{"compound": "Si(100)-2×1 surface with one NH2 and one H per dimer and all NH2 groups aligned on one side of the row", "system": "reaction N-H* + MgCp2 → N-Mg(C5H5)* + CpH (first ligand exchange), cell area 1.18 nm²", "method": "transition-state theory on rev-vdW-DF2//r2SCAN+rVV10", "remark": "r2SCAN+rVV10 missed its lab check on barriers", "log_10 k(100 °C) for barrier crossing by the adsorbed reactant (k in s⁻¹)": 4.3, "log_10 k(200 °C) for barrier crossing by the adsorbed reactant (k in s⁻¹)": 6.2, "log_10 k(300 °C) for barrier crossing by the adsorbed reactant (k in s⁻¹)": 7.4, "log_10 k(400 °C) for barrier crossing by the adsorbed reactant (k in s⁻¹)": 8.2}
{"compound": "hydroxylated α-cristobalite SiO2(101) with 4.9 single silanols per nm²", "system": "reaction O-GaMe2* + H2O + H2O → O-GaMe(OH)* + CH4 + H2O (co-reactant's ligand exchange; following O-H* + GaMe3 → O-GaMe2* + CH4; the grafted Ga is bonded to one O and one OH of the surface), 1.63 nm² supercell", "method": "transition-state theory on RPBE//r2SCAN+rVV10", "remark": "r2SCAN+rVV10 missed its lab check on barriers", "base-10 logarithm of the rate constant (s⁻¹) at 100 °C, with the adsorbed state as the initial state": -1.4, "base-10 logarithm of the rate constant (s⁻¹) at 200 °C, with the adsorbed state as the initial state": 1.5, "base-10 logarithm of the rate constant (s⁻¹) at 300 °C, with the adsorbed state as the initial state": 3.4, "base-10 logarithm of the rate constant (s⁻¹) at 400 °C, with the adsorbed state as the initial state": 4.8}